1. Ba3Ti3O6(BO3)2 in P-62m: GGA-PBE density 4.88 g/cc, decomposition energy ΔEd (compound minus competing phases) 27 meV/atom, cohesive energy of the solid 6.52 eV/atom
2. Na3As in P63/mmc: HSE calculated minimum direct band gap 0.78 eV
3. hexagonal Ba₅Ta₄S₁₅ in P6₃/mmc: HSEsol calculated band gap 0.67 eV
4. tetragonal Tl₂PdF₄ in P4/mmm: HSE calculated minimum direct band gap 3.81 eV
5. orthorhombic ZnMn₂FeF₈ in Immm: GGA-PBE maximum on-site magnetic moment 4.17 Bohr magnetons, magnetization 0.45 T, energy of the lowest non-ferromagnetic order relative to the ferromagnetic state -41 meV per magnetic atom
6. monoclinic Rb₂NaVI₆ in C2/m: r2SCAN+rVV10 (remark: the magnetic order is undecided) maximum on-site magnetic moment 1.96 Bohr magnetons, magnetization 0.00 T, energy of the lowest non-ferromagnetic order relative to the ferromagnetic state -1 meV per magnetic atom
7. orthorhombic Mn₃SeS₂ in Immm: r²SCAN degree of spin polarisation of a current flowing in the best direction 0.0 %, maximum altermagnetic splitting ΔE_max 0.00 eV, average altermagnetic spin splitting 0.000 eV
8. orthorhombic LiCuPaO₄ in Imma: r²SCAN (remark: the magnetic order is undecided) magnetic moment 0.14 Bohr magnetons per atom
9. orthorhombic BaNiF₄ in Cmc2₁: r2SCAN+U density 5.16 g/cc
10. monoclinic ordered Hg₀.₇₅Zn₀.₂₅Cl in C2/m, anion: Cl: r2SCAN+D4 energy change on hydrolysis to give HCl 0.23 eV per H₂O
11. monoclinic Sr₄SiI₃Br in C2/m: r2SCAN+rVV10 average volume per atom 39.1 A^3/atom
12. CsKMnGa4O9 in Cm: r2SCAN+U density 5.16 g/cc
13. monoclinic LiMn₂Sn₂S₈ in C2: r²SCAN (remark: the magnetic order is undecided) magnetic moment 0.23 Bohr magnetons per atom
14. tetragonal Cu₂TcOCl₄ in P4/m: r2SCAN+rVV10 magnetic moment 0.06 Bohr magnetons per atom
15. YBr in C2/m: r2SCAN+D4 magnetic moment 0.14 Bohr magnetons per atom
16. trigonal LaThO₂N in P3m1: r²SCAN magnetic moment 0.00 Bohr magnetons per atom
17. monoclinic Sc₅Mn₃Fe₂Ni₂₀ in C2: r²SCAN average volume per atom 12.6 A^3/atom
18. monoclinic TlLuMg₃S₅ in P2/m: HSE06 with spin-orbit coupling calculated band gap 2.23 eV
19. tetragonal V₃WMn₈Al₂Si₂ in P4/mmm: GGA-PBEsol maximum on-site magnetic moment 0.75 Bohr magnetons, magnetization 0.30 T, modulus of the electron spin polarization P(EF) 74 %
20. monoclinic Sr₂InMoO₆ in P2₁/c: r2SCAN+U maximum on-site magnetic moment 0.53 Bohr magnetons, magnetization 0.09 T, energy of the lowest non-ferromagnetic order relative to the ferromagnetic state 1 meV per magnetic atom
21. orthorhombic HgZn₂F₆ in Pmn2₁: r²SCAN ΔEf -2.22 eV/atom
22. monoclinic LiLa₂TaO₆ in C2/m: G0W0 with the Bethe-Salpeter equation (from r2SCAN) lowest direct exciton energy (G0W0+BSE) 5.74 eV, calculated excitonic binding energy entering the optical bandgap 0.46 eV
23. cubic ScRh₂Sn in Fm-3m: r²SCAN calculated band gap 0.00 eV
24. cubic CsMgBr₃ in Pm-3m: DD-r2SCANH with spin-orbit coupling difference between the lowest direct and fundamental band gaps (E_dir − Eg) in DD-r2SCANH 0.24 eV